Computed values

formula  space group  method  carbon K-edge XANES linear dichroic signal [Mb]  Bethe-Salpeter exciton binding energy Eb of the first C 1s absorption peak [eV]
hexagonal RbSr(CO3)F  P-6m2  BSE on r2SCAN  26.60  5.5
C2F4  P21/c  BSE on r2SCAN  14.60  7.0
tetragonal Al2CS  I-42d  BSE on r2SCAN  0.60  -2.3